## strontium nitride fluoride, film with its surfaces parallel to the (001) planes, thickness ≈ 13 Å, H substituted for the outermost F
HISS+SOC results
electron affinity (EA): 1.04 eV

## Hf$_{5}$S$_{8}$Se$_{2}$, 2D slab
r2SCAN meta-GGA results
electron affinity (EA): 5.01 eV

## trigonal Pb$_{6}$Se$_{5}$Te(10-10) surface in P-3m1, 3.8-Å-thick slab
HSEsol results
electron affinity (EA): 3.64 eV

## monoclinic RbCrI$_{3}$(100) surface in C2/m, 20.4-Å-thick slab
HSE12 results
electron affinity (EA): 2.81 eV

## monoclinic InGaTe$_{3}$(010) surface in Cc, 19.2-Å-thick slab
SCAN+rVV10 results
electron affinity (EA): 4.33 eV

## monoclinic vanadium(V) oxyfluoride in P2$_{1}$/c, 2D slab, N = 2 layers
r2SCAN+D3(BJ) results
electron affinity (EA): 6.42 eV

## Cs2MoOCl5 in I4mm, (100) surface, 7.2 Å film
r2SCAN+D3(BJ) results
electron affinity (EA): 4.24 eV

## monoclinic InGa$_{3}$Se$_{3}$S in Pm, 2D slab, N = 2 layers
HSE06+D3 results
remark: doubtful
electron affinity (EA): 3.60 eV

## tetragonal AlBN$_{2}$(100) surface in P-4m2, 9.8-Å-thick slab
DFT-LDA results
electron affinity (EA): 3.77 eV

## CuSn2GaO4 in C2/m, (100) surface, 11.3 Å film
r2SCAN meta-GGA results
electron affinity (EA): 3.27 eV

## CaMgS$_{2}$, film with its surfaces parallel to the (001) planes, thickness t ≈ 8 Å (ordered-cell indices), Mn substitution at the outermost Mg sites
HSE06 hybrid DFT results
electron affinity (EA): 2.03 eV

## tetragonal magnesium sulfate(100) surface in I-4, 13.1-Å-thick slab
MS-PBEl results
electron affinity (EA): 2.63 eV